Computed values

F interstitial in amorphous InGaZnO4, at a site where it rests at charge -1 as a fluoride ion, with F bonded to Ga at 2.02 Å, In at 2.22 Å, Zn at 2.29 Å, Fermi level at the conduction band minimum, against ½F2 by DD-PBE0 (remark: a learned potential made the glass; not checked against measurements; one site in one model) → formation energy in charge state -1 -3.15 eV
O vacancy near the amorphous Al2O3/amorphous InGaZnO4 interface, at a depth of 1.6 Å in amorphous InGaZnO4 from interface 2, with 2 In and 2 Zn nearest neighbors, EF = E_VBM of a-InGaZnO4, relative to molecular O2 by HSE06 hybrid DFT (remark: one site in one model; includes a wider rearrangement of the stack; not converged with the cell's size; a lower structure may be missing; not checked against measurements) → defect formation energy in charge state +2 -1.95 eV
CH3CH/C54-TiSi2(111) (Si-terminated) by RPBE//rev-vdW-DF2 (remark: the same calculation in rev-vdW-DF2 missed its lab check) → formation energy relative to CH4(g) and H2(g) 2.21 eV
Ni(CO)3 adsorbed on Al/Ni-terminated NiAl(110) by RPBE//rev-vdW-DF2 (remark: the same calculation in rev-vdW-DF2 missed its lab check) → formation energy relative to Ni(s), CH4(g), H2O(g) and H2(g) 5.53 eV